[HSE06+SOC] Ca5As4 in Cmce, orthorhombic: undoped electrical conductivity over relaxation time at 600 K = 0.0060 ×10¹⁸ per Ω m s, undoped electrical conductivity over relaxation time at 900 K = 0.13 ×10¹⁸ per Ω m s
[r2SCAN+SOC] La3Ga4Cl in I4/mcm, tetragonal (remark: The undoped crystal's own electrons and holes change the coefficient by 10 μV/K or more up to 10²¹ per cm³ at 300 K, up to 10²¹ at 600 K and up to 10²¹ at 900 K, and the second set's often at heavier doping and lower temperature too. Those values, of which some even have their sign reversed, hang on the overlap, and on giving electrons and holes the same relaxation time. r2SCAN can close a real gap. HSE06 gives these bands no gap): ratio of a-axis electrical conductivity to relaxation time at 300 K without doping = 120 ×10¹⁸ per Ω m s, ratio of a-axis electrical conductivity to relaxation time at 600 K without doping = 120 ×10¹⁸ per Ω m s, ratio of a-axis electrical conductivity to relaxation time at 900 K without doping = 120 ×10¹⁸ per Ω m s, c-axis electrical conductivity per relaxation time σ/τ of the undoped material at 300 K = 160 ×10¹⁸ per Ω m s, c-axis electrical conductivity per relaxation time σ/τ of the undoped material at 600 K = 160 ×10¹⁸ per Ω m s, c-axis electrical conductivity per relaxation time σ/τ of the undoped material at 900 K = 150 ×10¹⁸ per Ω m s
[r2SCAN+SOC] CdSnAsP in Cc, monoclinic (remark: The undoped crystal's own electrons and holes change the coefficient by 10 μV/K or more up to 10¹⁸ per cm³ at 600 K and up to 10¹⁹ at 900 K, and the second set's often at heavier doping and lower temperature too. Those values, of which some even have their sign reversed, hang on the gap, and on giving electrons and holes the same relaxation time. r2SCAN usually makes a gap too narrow. HSE06 gives these bands a gap of 0.74 eV): undoped σ/τ along the least conducting axis at 300 K = 0.00045 ×10¹⁸ per Ω m s, undoped σ/τ along the least conducting axis at 600 K = 0.059 ×10¹⁸ per Ω m s, undoped σ/τ along the least conducting axis at 900 K = 0.38 ×10¹⁸ per Ω m s
[r2SCAN+SOC] Ba2MgAs2 in Cmc21, orthorhombic (remark: The undoped crystal's own electrons and holes change the coefficient by 10 μV/K or more up to 10¹⁸ per cm³ at 900 K, and the second set's often at heavier doping and lower temperature too. Those values hang on the gap, and on giving electrons and holes the same relaxation time. r2SCAN usually makes a gap too narrow. HSE06 gives these bands a gap of 1.40 eV): ratio of a-axis electrical conductivity to relaxation time at 600 K without doping = 9.5e-05 ×10¹⁸ per Ω m s, ratio of a-axis electrical conductivity to relaxation time at 900 K without doping = 0.0077 ×10¹⁸ per Ω m s, ratio of b-axis electrical conductivity to relaxation time at 600 K without doping = 2.3e-05 ×10¹⁸ per Ω m s, ratio of b-axis electrical conductivity to relaxation time at 900 K without doping = 0.0017 ×10¹⁸ per Ω m s, c-axis electrical conductivity per relaxation time σ/τ of the undoped material at 600 K = 3.2e-05 ×10¹⁸ per Ω m s, c-axis electrical conductivity per relaxation time σ/τ of the undoped material at 900 K = 0.0029 ×10¹⁸ per Ω m s
[HSE06+SOC] PbS3 in P21/m, monoclinic: undoped electrical conductivity over relaxation time at 300 K = 1.4e-05 ×10¹⁸ per Ω m s, undoped electrical conductivity over relaxation time at 600 K = 0.013 ×10¹⁸ per Ω m s, undoped electrical conductivity over relaxation time at 900 K = 0.16 ×10¹⁸ per Ω m s
[r2SCAN+SOC] Y6NiBr10 in P-1, triclinic (remark: The undoped crystal's own electrons and holes change the coefficient by 10 μV/K or more up to 10¹⁹ per cm³ at 600 K and up to 10²⁰ at 900 K, and the second set's often at heavier doping and lower temperature too. Those values, of which some even have their sign reversed, hang on the gap, and on giving electrons and holes the same relaxation time. r2SCAN usually makes a gap too narrow. HSE06 gives these bands a gap of 0.86 eV): undoped σ/τ along the least conducting axis at 300 K = 2.6e-05 ×10¹⁸ per Ω m s, undoped σ/τ along the least conducting axis at 600 K = 0.020 ×10¹⁸ per Ω m s, undoped σ/τ along the least conducting axis at 900 K = 0.22 ×10¹⁸ per Ω m s
[r2SCAN+SOC] CdZnSn2Sb4 in I-4 (remark: The undoped crystal's own electrons and holes change the coefficient by 10 μV/K or more up to 10¹⁹ per cm³ at 300 K, up to 10¹⁹ at 600 K and up to 10²⁰ at 900 K, and the second set's often at heavier doping and lower temperature too. Those values, of which some even have their sign reversed, hang on the gap, and on giving electrons and holes the same relaxation time. r2SCAN usually makes a gap too narrow): ratio of a-axis electrical conductivity to relaxation time at 300 K without doping = 0.39 ×10¹⁸ per Ω m s, ratio of a-axis electrical conductivity to relaxation time at 600 K without doping = 1.5 ×10¹⁸ per Ω m s, ratio of a-axis electrical conductivity to relaxation time at 900 K without doping = 3.6 ×10¹⁸ per Ω m s, c-axis electrical conductivity per relaxation time σ/τ of the undoped material at 300 K = 0.36 ×10¹⁸ per Ω m s, c-axis electrical conductivity per relaxation time σ/τ of the undoped material at 600 K = 1.4 ×10¹⁸ per Ω m s, c-axis electrical conductivity per relaxation time σ/τ of the undoped material at 900 K = 3.2 ×10¹⁸ per Ω m s
[HSE06+SOC] Ba2CaGa2As4 in C2/m: undoped σ/τ along the least conducting axis at 300 K = 4e-05 ×10¹⁸ per Ω m s, undoped σ/τ along the least conducting axis at 600 K = 0.016 ×10¹⁸ per Ω m s, undoped σ/τ along the least conducting axis at 900 K = 0.14 ×10¹⁸ per Ω m s
[HSE06+SOC] PtGe2Te2Se2 in C2/m, monoclinic: undoped electrical conductivity over relaxation time at 300 K = 0.00085 ×10¹⁸ per Ω m s, undoped electrical conductivity over relaxation time at 600 K = 0.11 ×10¹⁸ per Ω m s, undoped electrical conductivity over relaxation time at 900 K = 0.81 ×10¹⁸ per Ω m s
[r2SCAN+SOC] CdGa4P4S in R3m: undoped electrical conductivity over relaxation time at 900 K = 9.5e-05 ×10¹⁸ per Ω m s
[HSE06+SOC] Sn4SeS3 in Pm, monoclinic: undoped electrical conductivity over relaxation time at 600 K = 0.00039 ×10¹⁸ per Ω m s, undoped electrical conductivity over relaxation time at 900 K = 0.016 ×10¹⁸ per Ω m s
[r2SCAN+SOC] AlSiTe3 in P-31m (remark: The undoped crystal's own electrons and holes change the coefficient by 10 μV/K or more up to 10¹⁸ per cm³ at 900 K, and the second set's often at heavier doping and lower temperature too. Those values hang on the gap, and on giving electrons and holes the same relaxation time. r2SCAN usually makes a gap too narrow. HSE06 gives these bands a gap of 1.47 eV): undoped electrical conductivity over relaxation time at 600 K = 5.2e-05 ×10¹⁸ per Ω m s, undoped electrical conductivity over relaxation time at 900 K = 0.0062 ×10¹⁸ per Ω m s
[HSE06+SOC] BaSr2Bi2 in P-3m1, trigonal: ratio of a-axis electrical conductivity to relaxation time at 600 K without doping = 0.00015 ×10¹⁸ per Ω m s, ratio of a-axis electrical conductivity to relaxation time at 900 K without doping = 0.0088 ×10¹⁸ per Ω m s, c-axis electrical conductivity per relaxation time σ/τ of the undoped material at 600 K = 0.00025 ×10¹⁸ per Ω m s, c-axis electrical conductivity per relaxation time σ/τ of the undoped material at 900 K = 0.013 ×10¹⁸ per Ω m s
[r2SCAN+SOC] ZnInAsTe in R3m (remark: The undoped crystal's own electrons and holes change the coefficient by 10 μV/K or more up to 10¹⁸ per cm³ at 600 K and up to 10¹⁹ at 900 K, and the second set's often at heavier doping and lower temperature too. Those values hang on the gap, and on giving electrons and holes the same relaxation time. r2SCAN usually makes a gap too narrow. HSE06 gives these bands a gap of 0.81 eV): undoped electrical conductivity over relaxation time at 300 K = 7e-05 ×10¹⁸ per Ω m s, undoped electrical conductivity over relaxation time at 600 K = 0.024 ×10¹⁸ per Ω m s, undoped electrical conductivity over relaxation time at 900 K = 0.21 ×10¹⁸ per Ω m s
[r2SCAN+SOC] ZrRhBi in F-43m (remark: The undoped crystal's own electrons and holes change the coefficient by 10 μV/K or more up to 10¹⁸ per cm³ at 900 K, and the second set's often at heavier doping and lower temperature too. Those values hang on the gap, and on giving electrons and holes the same relaxation time. HSE06 gives these bands a gap of 1.25 eV): undoped electrical conductivity over relaxation time at 600 K = 0.00044 ×10¹⁸ per Ω m s, undoped electrical conductivity over relaxation time at 900 K = 0.025 ×10¹⁸ per Ω m s
[HSE06+SOC] SrSnTa2O7 in I-4m2, tetragonal: undoped electrical conductivity over relaxation time at 900 K = 0.0025 ×10¹⁸ per Ω m s